Calculated properties

Calculations on gaseous HfCl3(NEt2)⁻ (doublet, anion of: trichloro(diethylamido)hafnium) with ωB97X-D3(BJ) yield a spin population on the NEt₂ group from Hirshfeld partitioning of 0.10.